[GGA-PBEsol] Mn4Fe2GaSn (Pmmm, No. 47): bulk modulus = 163 GPa
[TASK] Pr2HfN2S2 (I4/mmm, No. 139): magnetic moment = 0.57 μB per atom
[r²SCAN] Ir2CuAl4 (R-3m), +1.5% biaxial strain in the (0001) plane, other dimensions held: density of states within about 0.2 eV of the Fermi level = 0.234 states/eV per atom, energy relative to the unstrained cell = 8.667 meV/atom, mean in-plane stress, positive in tension = 6.176 GPa
[HISS] Y2TaNbSn2 (P-4m2, No. 115), +3% shear strain between [110] and [001]: density of states within about 0.2 eV of the Fermi level = 0.802 states/eV per atom, energy relative to the unstrained cell = 3.766 meV/atom, shear stress = 1.697 GPa
[rVV10] C9H5N (P-1, No. 2), at 1 GPa (remark: doubtful): electron effective mass = 2.40 electron masses
[OFR2] CdTe (Pm-3m): reflectance at 589 nm = 53.01 %, refractive index at 589 nm = 2.088, extinction coefficient at 589 nm = 2.870, refractive index at 193 nm = 1.037, extinction coefficient at 193 nm = 2.298; vs experiment: CdTe (F-43m): refractive index 2.67 (below the gap)
[r²SCAN] Zr2C (P-3m1, No. 164): volume = 17.5 Å³ per atom
[HSE] Ca2TaO3 (Immm, No. 71), at 16 GPa: calculated band gap = 0.00 eV
[N12-SX] Pt3Te2 (R32, No. 155): calculated band gap = 0.00 eV
[GGA-PBEsol] AlRhCu2Ni2 (Imm2, No. 44) (remark: doubtful: the average over energy may be far from the value at the Fermi level itself, and can even change the other way): density of states within about 0.2 eV of the Fermi level = 0.868 states/eV per atom
[PET-OMAD-S (machine-learned potential)] KGa6 (Pm-3m, No. 221): formation energy = 0.05 eV per atom
[PBEsol+SOC] Fe6IrGa (R-3m, No. 166): density of states within about 0.2 eV of the Fermi level = 0.812 states/eV per atom, largest spin moment on one atom = 2.545 μB, largest orbital moment on one atom, in size = 0.117 μB
[GGA-PBEsol] EuNi2In2 (C2/m): volume = 19.7 Å³ per atom
[r²SCAN] C8H32B6CrO2 (P21/c), at 4.5 GPa (remark: not the ground state; doubtful: the run may have ended in a false, metastable or unconverged electronic or spin state): magnetic moment = 0.04 μB per atom
[r²SCAN] Hf3PdCoCuAl3 (P-6, No. 174): density of states within about 0.2 eV of the Fermi level = 0.340 states/eV per atom
[LAK] LaHgPb (P63mc): formation energy = -0.34 eV per atom